Calculated properties

At the r2SCAN level, a Ga atom (bonded to 6 O; 3.16 Å from the defect) at interstitial H (charge -1; as H on metal; nearest metals Ga at 1.5 Å, In at 2.2 Å, Ga at 2.7 Å, Ga at 3.1 Å and Ga at 3.2 Å) in amorphous indium gallium oxide with an atomic In:Ga ratio of 1:5 (remark: not checked against measurements; a learned potential made the glass; usually not the lowest form at this charge; without the cell's charged background, about 0.2 eV higher per unit of positive charge; with the core hole its sign may differ) shows a ΔE$_B$(Ga 1s, initial state) with respect to the pristine-film Ga average of -0.26 eV and a Ga 1s binding energy shift in the initial-state approximation, relative to the same atom without the defect of 0.01 eV. At the r2SCAN level, a Ga atom (bonded to 4 O; 3.90 Å from the defect) at an O vacancy holding two H (charge 0; as two H on metals; the missing O was bonded to 2 In and 2 Ga; nearest metals Ga at 2.2 Å, In at 2.3 Å, In at 2.4 Å, Ga at 2.5 Å and In at 3.4 Å) in In-Ga-Zn oxide (amorphous, 2:3:1 metal atomic ratio) (remark: not checked against measurements; a learned potential made the glass; with the core hole its sign may differ) shows a ΔE$_B$(Ga 1s, initial state) with respect to the pristine-film Ga average of 0.34 eV and a Ga 1s binding energy shift in the initial-state approximation, relative to the same atom without the defect of 0.03 eV.